Simulation summary

Within rev-vdW-DF2, splitting of SiH3OC(CH3)(CHC(CH3)(O))* on Mo(111) into co-product adsorbates acetylacetonate (acac*) and SiH3* (acac: acetylacetonate) (remark: this method missed its lab check; it probably has a faster way to split; only an estimate, as no saddle converged) is found to have an E_TS − E(gas-phase reactant) of -3.68 eV.